| Formula | Symmetry | Case | Method | Remark | Result |
|---|---|---|---|---|---|
| Cd2Zn3S2Se3 | R3m, #160 | - | Stillinger-Weber (force field) | - | lowest optical-branch frequency at the BZ center (negative for an imaginary mode) 46.78 cm⁻¹ |
| Al2PAsO8 | Cmmm, #65 | +3.6% shear strain between [001] and [100] | PET-MAD-S 1.6 (machine-learned potential) | without LO-TO splitting | maximum zone-center phonon frequency (no LO-TO splitting) 888 cm⁻¹ |